Simulation summary

* K₂PaS₆U₂ in C2/m: r2SCAN+rVV10 net moment 0.64 μB per atom
* AgF₆IrNi in P3̄1c: r2SCAN+U shear modulus 15.9 GPa, Young's modulus 43.6 GPa, Poisson ratio 0.37, density 6.15 g/cm³, hydrostatic bulk modulus 50.7 GPa, universal anisotropy index 0.80
* BaB2O4 in Imma: r2SCAN quadrupole coupling size (B) 0.376 MHz, highest NQR line (B) 0.188 MHz
* HSe₂U in R3m: r2SCAN+rVV10 net moment 0.00 μB per atom
* PPd₆Sn₂ in P6̄2m: r2SCAN states at the Fermi level 0.19 per eV per atom
* LaRhSi₂ in P2₁/m: r2SCAN electrons per atom (filled shells, Si 3p) 2.7, band centre from the Fermi level (filled shells, Si 3p) -3.62 eV
* Cl₃Gd₂H₂I in P3m1: r2SCAN+rVV10 electrons per atom (filled shells, Gd 5d) 1.9, electrons per atom (filled shells, Gd 4f) 7.1, band centre from the valence band top (filled shells, Gd 4f) -4.30 eV, electrons per atom (filled shells, H 1s) 1.2, band centre from the valence band top (filled shells, H 1s) -2.64 eV, electrons per atom (filled shells, I 5p) 5.2
* Bi₂Sc₅ in Cmcm: r2SCAN mean Bader basin volume (Sc) 17.0 Å³, mean Bader basin volume (Bi) 42.1 Å³